(di-sec-butylamino)silane adsorbed on α-cristobalite SiO2(101) with 4.9 single silanols per nm², molecular adsorption, coverage 0.61 nm⁻² by RPBE-D3//r²SCAN+rVV10 (remark: the same calculation in r2SCAN+rVV10 missed its lab check) → binding energy to the surface (negative if bound) -0.65 eV